Calculated properties

formula & symmetry & case & functional & remark & result \\
\hline
(110)-oriented Co2GaSn surface & No. 123 & d_slab = 4.3 Å & DFT-PBE & - & density of states within about 0.2 eV of the Fermi level 1.407 states/eV per atom; spin polarisation near the Fermi level -70.33 %; largest spin moment on one atom 1.059 μB \\
VO2 & - & (100) thin film, ~11 Å thick, outermost O replaced by Se & DFT-PBEsol & - & density of states within about 0.2 eV of the Fermi level 0.469 states/eV per atom; spin polarisation near the Fermi level 81.36 %; largest spin moment on one atom 1.313 μB \\
CoV2Se4 & No. 12 & - & DFT-r2SCAN & - & density of states within about 0.2 eV of the Fermi level 0.622 states/eV per atom \\
ordered NbAs0.5P0.5 & No. 44 & - & RPBE & doubtful & density of states within about 0.2 eV of the Fermi level 0.171 states/eV per atom; mean Fermi velocity 3.130 10⁵ m/s \\
(11-20)-oriented CoCu surface & No. 187 & d_slab = 3.7 Å & DFT-PBEsol & - & density of states within about 0.2 eV of the Fermi level 1.088 states/eV per atom; spin polarisation near the Fermi level -64.13 %; largest spin moment on one atom 1.898 μB \\
(001)-oriented fcc Cd surface & - & d_slab = 9.0 Å & PBE+SOC & doubtful & density of states within about 0.2 eV of the Fermi level 0.379 states/eV per atom \\
PdAg3 & No. 187 & - & DFT-PBEsol & - & density of states within about 0.2 eV of the Fermi level 0.364 states/eV per atom; mean Fermi velocity 8.600 10⁵ m/s \\
(010)-oriented PtNiSi2 surface & No. 26 & d_slab = 11.7 Å & optB88-vdW & - & density of states within about 0.2 eV of the Fermi level 0.494 states/eV per atom \\
(100)-oriented W2Mo surface & No. 12 & d_slab = 19.1 Å & DFT-r2SCAN & - & density of states within about 0.2 eV of the Fermi level 0.719 states/eV per atom \\
(100)-oriented RhIrO4 surface & No. 65 & d_slab = 12.8 Å & DFT-PBE & - & density of states within about 0.2 eV of the Fermi level 0.707 states/eV per atom \\
(001)-oriented rock-salt LuBi surface & No. 225 & d_slab = 9.2 Å & DFT (LDA) & - & density of states within about 0.2 eV of the Fermi level 0.162 states/eV per atom \\
ordered Zr0.5Ti0.5Si & No. 26 & - & DFT-PBE & - & density of states within about 0.2 eV of the Fermi level 0.305 states/eV per atom \\
(100)-oriented TaWMo surface & No. 107 & d_slab = 7.9 Å & r²SCAN+rVV10 & - & density of states within about 0.2 eV of the Fermi level 1.014 states/eV per atom \\
ordered InTe0.5Se0.5 & No. 123 & - & DFT-PBE & - & density of states within about 0.2 eV of the Fermi level 0.449 states/eV per atom; mean Fermi velocity 8.282 10⁵ m/s \\
(0001)-oriented LuAl3 surface & No. 194 & d_slab = 6.9 Å & DFT-r2SCAN & doubtful & density of states within about 0.2 eV of the Fermi level 0.393 states/eV per atom \\
InBi & - & (100) thin film, ~12 Å thick, outermost Bi replaced by As & DFT-PBEsol & doubtful & density of states within about 0.2 eV of the Fermi level 0.286 states/eV per atom \\
(100)-oriented SrSnP surface & No. 129 & d_slab = 10.8 Å & DFT-PBEsol & - & density of states within about 0.2 eV of the Fermi level 0.363 states/eV per atom \\
(100)-oriented CaAg surface & No. 63 & d_slab = 4.1 Å & DFT-PBE & doubtful & density of states within about 0.2 eV of the Fermi level 0.363 states/eV per atom \\
(11-20)-oriented hexagonal VB2 surface & - & d_slab = 6.0 Å & MS2 & - & density of states within about 0.2 eV of the Fermi level 0.346 states/eV per atom \\
VS2 & P42/mnm & (100) surface, 14.2 Å film & DFT-PBEsol & - & density of states within about 0.2 eV of the Fermi level 0.799 states/eV per atom \\
RhGe & Pnma & (001) surface, 13.0 Å film & DFT-PBE & - & density of states within about 0.2 eV of the Fermi level 0.449 states/eV per atom \\
(110)-oriented L10 NiFe surface & - & d_slab = 5.2 Å & DFT (LDA) & - & density of states within about 0.2 eV of the Fermi level 1.032 states/eV per atom; spin polarisation near the Fermi level -47.87 %; largest spin moment on one atom 2.864 μB \\
(110)-oriented MnFe surface & No. 123 & d_slab = 5.1 Å & DFT-PBE & doubtful & density of states within about 0.2 eV of the Fermi level 2.442 states/eV per atom \\
(001)-oriented B20 PtAl surface & - & d_slab = 9.8 Å & DFT-r2SCAN & - & density of states within about 0.2 eV of the Fermi level 0.279 states/eV per atom \\